First-principles data

## tetragonal Ba3ZnP2S (space group P4/mmm)
HSE06@PBE results
theoretical energy band gap: 1.00 eV

## alpha-GeTe (space group R3m)
PBE0@PBE results
theoretical minimum direct band gap: 1.577 eV

## Heusler MnRh2Ge (space group Fm-3m), (110) face, 8.5 Å thick film
DFT (PBE) results
magnetic moment: 1.07 μB/atom

## monoclinic LuNbSe6 (space group Pm)
PBE+D3(BJ) results
theoretical energy band gap: 0.00 eV

## orthorhombic PdPt5Ge3 (space group Amm2), (010) face, 17.6 Å thick film
DFT (PBEsol) results
surface energy per unit area: 1.60 J/m^2

## monoclinic HfO2 (space group P21/c), (001) surface, 10.5 Å film
r2SCAN meta-GGA results
remark: doubtful: it includes the strain energy of another functional's geometry
surface energy per unit area: 1.74 J/m^2

## monoclinic ordered Na0.5Li0.5VO3 (space group C2/c), (001) face, 8.0 Å thick film
DFT (PBEsol) results
average nearest-neighbour interatomic distance: 1.789 Å
film thickness t from the outermost nuclear positions: 7.000 Å
minimum interatomic distance: 1.628 Å

## rock-salt YN (space group Fm-3m), Hf substituting for Y, 1 in 16
SCAN results
theoretical largest spacing between adjacent energy levels near the Fermi level: 0.540 eV
theoretical occupied-unoccupied gap: 0.000 eV
observed: undoped YN (Fm-3m): band gap 1.5 eV

## VMn (space group Pm-3m), (110) surface, 4.0 Å film
revPBE results
remark: doubtful: it includes the strain energy of another functional's geometry
surface energy per unit area: 2.89 J/m^2

## Li6AgZn (space group R-3m), neutral Li-on-Ag antisite, 32-atom cell
DFT (PBEsol) results
average outward displacement of the defect's nearest neighbors: 0.083 Å
largest atomic shift in the host crystal: 0.083 Å

## ZrN, (10-10) slab, ca. 8 Å thick, outermost nitrogen exchanged for carbon
DFT (PBEsol) results
theoretical energy band gap: 0.00 eV

## monoclinic ordered Hf0.5Zr0.5O2 (space group P2_1/m), (010) face, 7.2 Å thick film
DFT (PBEsol) results
ionization potential (IP): 5.99 eV

## orthorhombic Nb3AsP2 (space group Imm2), (010) face, 10.1 Å thick film
DFT (PBE) results
surface energy per unit area: 2.39 J/m^2

## orthorhombic PtNi2 (space group Immm), (001) face, 7.7 Å thick film
DFT (PBE) results
work function Φ: 3.99 eV

## w-AlN, substitutional carbon impurity at the nitrogen site, 1/24 substitution
DFT-LDA results
M_tot per cell: 0.999 μ_B
largest on-site spin moment: 0.268 μ_B

## trigonal GaCCl (space group P-3m1), neutral gallium self-interstitial, periodic cell with 24 atoms
DFT-LDA results
near-Fermi-level density of states (DOS, window half-width ≈ 0.4 eV): 0.148 states/eV per atom